Computed values

a-InGaZnO4 (low density, 5.24 g/cc), O atom (bonded to 2 In, 1 Ga and 1 Zn; 2.96 Å from the defect) at an O vacancy holding one H (charge -1; as H on metal; the missing O was bonded to 2 Ga and 1 Zn; nearest metals Zn at 1.5 Å, Ga at 1.7 Å, Ga at 2.1 Å, In at 3.3 Å and In at 3.8 Å) by LAK on r2SCAN geometries (remark: such values missed their lab check; a learned potential made the glass; metals trap two of the electrons, and in HSE06 such forms are almost never as stable as charge +1) => ¹⁷O C_Q 1.61 MHz